Simulation summary

## alpha-CsPbI₃
PW91 results
average electron effective mass: 0.18 m₀

## HgP₂ (P4₃2₁2)
PBEsol+D3 results
average electron effective mass: 0.19 m₀

## rock-salt RbH (Fm-3m)
r2SCAN results
average electron effective mass: 0.49 m₀

## Bi2Sb4Se6Te3, sheet, +2.4% biaxial strain in its plane
PBEsol results
average electron effective mass: 0.09 m₀

## rutile ZnF2 (P42/mnm), +1.6% uniaxial strain along [100], other dimensions held
mBJ results
average electron effective mass: 0.57 m₀

## paraelectric LiNbO3 (R-3c)
PBE results
average electron effective mass: 0.57 m₀

## ZrPtS₄ (P2/m)
rev-vdW-DF2 results
average electron effective mass: 0.43 m₀

## GaAl2NP2 (I-4m2)
PBE+D3 results
average electron effective mass: 0.12 m₀

## Cu₄OS (P-43m)
rSCAN results
average electron effective mass: 0.20 m₀

## Zr₃Si₃N₈ (R3)
mBJ results
average electron effective mass: 1.10 m₀

## La₂PbHfO₆ (R-3), 4 GPa
PBE results
average electron effective mass: 1.65 m₀

## AlB₄P₅ (Cm)
PBE+D3(BJ) results
remark: doubtful
average electron effective mass: 0.31 m₀

## Tl₂Na₂PBr (P4mm)
MS2 results
average electron effective mass: 0.33 m₀

## Ba2CaSn3O9 (P-3m1)
r2SCAN results
average electron effective mass: 0.21 m₀

## LaYSc₂O₆ (P-3m1), +1.8% [11-20]/[0001] shear strain
PBEsol results
average electron effective mass: 0.94 m₀

## MgLu₂O₄ (I4/mmm)
AM05 results
average electron effective mass: 0.49 m₀

## WMoSe₂Te₂ (P-6m2)
LDA results
average electron effective mass: 0.67 m₀

## CdZnTe2 (P-4m2), +1.6% uniaxial strain along [001], other dimensions held
PBEsol+D3(BJ) results
average electron effective mass: 0.08 m₀

## Sn₃S₂Se₄ (P3m1), under uniaxial strain of +0.75% in the [1-100] direction
PBE+D3(BJ) results
remark: doubtful
average electron effective mass: 0.30 m₀

## Sr₂HfZrO₆ (P4/mmm)
r2SCAN results
average electron effective mass: 0.52 m₀

## CdZn₃O₄ (P-43m)
LDA results
remark: doubtful: the gap is so narrow that the bands may be inverted
average electron effective mass: 0.06 m₀

## HInO2 (Pmn21), -3.6% biaxial strain in the (001) plane
r2SCAN+D4 results
average electron effective mass: 0.27 m₀

## Cd₂Sb₂O₇ (Fd-3m), under uniaxial strain of +2% in the [001] direction
PBEsol results
remark: doubtful: the differences between the cells may be largely numerical noise or rounding
average electron effective mass: 0.18 m₀

## Ag₂PbO₂ (C2/c), -4.5% biaxial strain parallel to (001)
PBE results
average electron effective mass: 0.50 m₀